DFT results

According to r²SCAN, LuCoGe2 [Cmcm, no. 63] has a colour CIELAB (L*) of 68, a colour CIELAB (a*) of 4, a colour CIELAB (b*) of -3 and a colour CIELAB (C*) of 5. At the r²SCAN level, SrPd2In4 [Pnma, no. 62] shows a volume of 23 Å³ per atom.